Computed values

Formula	Space group	Case	Method	Remark	Substitution energy [eV]
Zn<sub>3</sub>Be<sub>2</sub>SSe<sub>4</sub>	I-4m2	As-on-S substitution (AsS), 1/5 substitution	SevenNet-0 (machine-learned potential)	-	1.7
AlGa<sub>6</sub>As<sub>4</sub>Sb<sub>3</sub>	Cm	Bi-on-Sb substitution (BiSb) (site 3 of 3), 1/9 substitution	r²SCAN	-	0.6
Ag3AsO4	P-43n	Na substituting for As, 1 in 4	MACE-MPA-0 (machine-learned potential)	-	4.1
2H β-GaSe	-	C-on-Se substitution (CSe), 1/16 substitution	rVV10	-	3.9
MgSiO<sub>3</sub> post-perovskite	Cmcm	Lu-on-Mg substitution (LuMg), 1/6 substitution	r²SCAN-L	-	2.2
ZnCo<sub>2</sub>ScGe<sub>2</sub>	P-3m1	Cd-on-Zn substitution (CdZn), 1/6 substitution	r²SCAN	-	1.4
HfSc<sub>3</sub>C<sub>2</sub>S<sub>2</sub>	P3m1	Te-on-S substitution (TeS) (next to 3 Hf and 3 Sc), 1/8 substitution	r²SCAN	-	2.9
Ca<sub>3</sub>Al<sub>3</sub>Si<sub>2</sub>TaO<sub>14</sub>	P321	Cd-on-Al substitution (CdAl), 1/9 substitution	BEEF-vdW	doubtful: the cell isn't fully relaxed	7.4